First-principles data

At the r2SCAN meta-GGA level, CsTlPbBr6 (F-43m) shows a net magnetization of 0.00 μB per atom.
According to r²SCAN+U, LaBi3Fe4O12 (Pm) has a formation energy per atom of -1.83 eV/atom.